Simulation summary

Task: estimate the hybrid DFT (HSE06) result for K2PdTe (Cmcm).
Answer: calculated minimum direct band gap 1.50 eV

Q: What does hybrid DFT (HSE06) give for MgNiO3 (R-3)?
A: The calculated minimum direct band gap is 3.19 eV.

Task: estimate the r2SCAN+U result for CuMnF6 (P-1).
Answer: calculated minimum direct band gap 2.31 eV

Q: What does hybrid DFT (HSE06) give for B-niobium(V) oxide?
A: The calculated minimum direct band gap is 4.27 eV, the calculated E_gap with SO coupling is 4.11 eV, the theoretical density is 5.24 g/cm³ and the decomposition energy (negative if stable) is 20 meV/atom.
Measurements on it find a density of 5.29 g/cm³ (B, X-ray). Measurements on Nb2O5 (amorphous) find a band gap of 3.4 eV. Measurements on Nb2O5 (orthorhombic, Pbam) find a band gap of 3.5 eV.